DFT results

We ran r2SCAN-D4//ωB97X-D3(BJ) on the dissociative (e,2e) ionization of gas-phase AlH(OH) to OH⁺ and neutral AlH (remark: not checked against measurements) and found that its thermochemical threshold energy at 0 K is 17.25 eV.
When the gas-phase dissociative ionization e⁻ + Rh(C5Me5)(cod) → Rh(C5Me5) + cod⁺ + 2 e⁻ (cod: 1,5-cyclooctadiene) is calculated with PBE0-D3(BJ)//ωB97X-D3(BJ) (remark: not checked against measurements; the double hybrid and the other functionals disagree), the thermochemical threshold energy at 0 K is 12.17 eV.
When the reaction CH2FBr(g) + e⁻ → CH2F(g) + Br⁻(g) is calculated with PBE0-D3(BJ)//ωB97X-D3(BJ) (remark: not checked against measurements), the thermochemical threshold energy at 0 K is -0.35 eV.
We ran CCSD(T)//ωB97X-D3(BJ) on the reaction PH2F(g) + e⁻ → PH2(g) + F⁻(g) (remark: not checked against measurements) and found that its thermochemical threshold energy at 0 K is 1.36 eV.
When the reaction B(AsH3)(g) + e⁻ → B⁻(g) + AsH3(g) is calculated with ωB97M-V//ωB97X-D3(BJ) (remark: not checked against measurements), the thermochemical threshold energy at 0 K is -0.14 eV.
We ran B2GP-PLYP-D3(BJ)//ωB97X-D3(BJ) on the gas-phase ion-pair formation e⁻ + GaMe(SiMe3) → GaMe⁺ + SiMe3⁻ + e⁻ (remark: not checked against measurements) and found that its thermochemical threshold energy at 0 K is 8.26 eV.
We ran PBE0-D3(BJ)//ωB97X-D3(BJ) on the gas-phase dissociative ionization e⁻ + Hf(NMe2)(OH)2 → Hf(NMe2)(OH) + OH⁺ + 2 e⁻ (remark: not checked against measurements) and found that its thermochemical threshold energy at 0 K is 18.45 eV.
We ran B2GP-PLYP-D3(BJ)//ωB97X-D3(BJ) on the dissociative attachment process e + CFBr → F + CBr⁻ in the gas phase (remark: not checked against measurements) and found that its thermochemical threshold energy at 0 K is 3.42 eV.
When the gas-phase ion-pair formation e⁻ + ZnMe(OMe) → ZnMe⁺ + OCH3⁻ + e⁻ is calculated with CCSD(T)//ωB97X-D3(BJ) (remark: not checked against measurements), the thermochemical threshold energy at 0 K is 9.59 eV.
We ran r2SCAN-D4//ωB97X-D3(BJ) on the gas-phase dissociative ionization e⁻ + InMe2(OSiH3) → InMe2⁺ + SiH3O + 2 e⁻ (remark: not checked against measurements) and found that its thermochemical threshold energy at 0 K is 9.99 eV.
We ran r2SCAN-D4//ωB97X-D3(BJ) on the reaction B(CO)(g) + e⁻ → B⁻(g) + CO(g) (remark: not checked against measurements) and found that its thermochemical threshold energy at 0 K is 1.34 eV.
When the gas-phase ion-pair formation e⁻ + GaBr2I → GaBrI⁺ + Br⁻ + e⁻ is calculated with CCSD(T)//ωB97X-D3(BJ) (remark: not checked against measurements), the thermochemical threshold energy at 0 K is 7.76 eV.
We ran PBE0-D3(BJ)//ωB97X-D3(BJ) on the gas-phase dissociative ionization e⁻ + InClI2 → InClI⁺ + I + 2 e⁻ (remark: not checked against measurements) and found that its thermochemical threshold energy at 0 K is 10.31 eV.
When the gas-phase ion-pair formation e⁻ + AlMe2F → AlMe2⁺ + F⁻ + e⁻ is calculated with B2GP-PLYP-D3(BJ)//ωB97X-D3(BJ) (remark: not checked against measurements), the thermochemical threshold energy at 0 K is 9.64 eV.
When the dissociative (e,2e) ionization of gas-phase CoCl(CO) to CO⁺ and neutral CoCl is calculated with CCSD(T)//ωB97X-D3(BJ) (remark: not checked against measurements; spin-contaminated), the thermochemical threshold energy at 0 K is 16.02 eV.
We ran ωB97M-V//ωB97X-D3(BJ) on the gas-phase dissociative electron attachment e⁻ + InEt(hmds) → In(hmds) + C2H5⁻ (hmds: bis(trimethylsilyl)amido) (remark: not checked against measurements) and found that its thermochemical threshold energy at 0 K is 0.80 eV.
When the gas-phase dissociative electron attachment e⁻ + Ti(NEt2) → Ti + NEt2⁻ is calculated with ωB97M-V//ωB97X-D3(BJ) (remark: not checked against measurements; a ground state's spin is unsure), the thermochemical threshold energy at 0 K is 2.00 eV.
When dissociative electron attachment to gas-phase Co(CO)(NO)(PH3) producing Co(CO)(NO)⁻ and PH3 is calculated with r2SCAN-D4//ωB97X-D3(BJ) (remark: not checked against measurements), the thermochemical threshold energy at 0 K is -0.10 eV.
We ran r2SCAN-D4//ωB97X-D3(BJ) on the gas-phase ion-pair formation e⁻ + TaH → Ta⁺ + H⁻ + e⁻ (remark: not checked against measurements; includes a large, rough spin-orbit shift; a ground state's spin is unsure; an atom's spin-orbit lowering may be too small) and found that its thermochemical threshold energy at 0 K is 9.19 eV.
When the gas-phase dissociative electron attachment e⁻ + GeOBr2 → GeBr2 + O⁻ is calculated with ωB97M-V//ωB97X-D3(BJ) (remark: not checked against measurements; unsure, as CCSD(T) disagrees), the thermochemical threshold energy at 0 K is 1.77 eV.
When the gas-phase ion-pair formation e⁻ + TiF4(NMe3) → TiF4⁻ + NMe3⁺ + e⁻ is calculated with B2GP-PLYP-D3(BJ)//ωB97X-D3(BJ) (remark: not checked against measurements), the thermochemical threshold energy at 0 K is 7.11 eV.
We ran PBE0-D3(BJ)//ωB97X-D3(BJ) on the gas-phase dissociative electron attachment e⁻ + WOCl4(SMe2) → WCl4(SMe2)⁻ + O (remark: not checked against measurements) and found that its thermochemical threshold energy at 0 K is 3.54 eV.
When formation of a rearranged HOPHO2⁺ ion via e⁻ + H3PO3 → HOPHO2⁺ + H + 2e⁻ in the gas phase (parent molecule: phosphonic acid) is calculated with r2SCAN-D4//ωB97X-D3(BJ) (remark: not checked against measurements), the thermochemical threshold energy at 0 K is 11.87 eV.
We ran PBE0-D3(BJ)//ωB97X-D3(BJ) on the gas-phase ion-pair formation e⁻ + CoCp(CO)2 → Co(CO)2⁺ + Cp⁻ + e⁻ (remark: not checked against measurements) and found that its thermochemical threshold energy at 0 K is 8.50 eV.